First-principles data

## Cu$_{3}$GeO$_{2}$(PO$_{4}$)$_{2}$ (space group P2$_{1}$/m)
r2SCAN and HSE06 results
static dielectric constant: 7.8

## AlTa$_{3}$(PO$_{4}$)$_{6}$ (space group R3)
r2SCAN results
root mean square atomic displacement (Al, ∥ c, 298 K): 0.073 angstrom
Al RMS displacement ⊥ c at 298 K: 0.069 angstrom
root mean square atomic displacement (Ta, ∥ c, 298 K): 0.063 angstrom
Ta RMS displacement ⊥ c at 298 K: 0.060 angstrom
root mean square atomic displacement (P, ∥ c, 298 K): 0.075 angstrom
P RMS displacement ⊥ c at 298 K: 0.068 angstrom

## NbO$_{2}$ (niobium(IV) oxide) (space group C2/m)
HSE06 + SOC results
intrinsic conductivity per unit relaxation time (σ/τ) along the best-conducting principal axis at room temperature: 0.0074 ×10¹⁸ per Ω m s
intrinsic conductivity per unit relaxation time (σ/τ) along the best-conducting principal axis at T = 600 K: 0.53 ×10¹⁸ per Ω m s
intrinsic conductivity per unit relaxation time (σ/τ) along the best-conducting principal axis at T = 900 K: 2.7 ×10¹⁸ per Ω m s
undoped conductivity-to-relaxation-time ratio in the second most conductive principal direction at room temperature: 0.0073 ×10¹⁸ per Ω m s
undoped conductivity-to-relaxation-time ratio in the second most conductive principal direction at 600 K: 0.43 ×10¹⁸ per Ω m s
undoped conductivity-to-relaxation-time ratio in the second most conductive principal direction at 900 K: 1.8 ×10¹⁸ per Ω m s

## Sr2(SeO4)F2 (space group C2/c), at 600 K
r2SCAN results
lattice thermal conductivity κ$_{L}$ in the a direction: 1.1 W/m-K
κ$_{L}$,b: 1.2 W/m-K
lattice thermal conductivity along the c axis: 1.3 W/m-K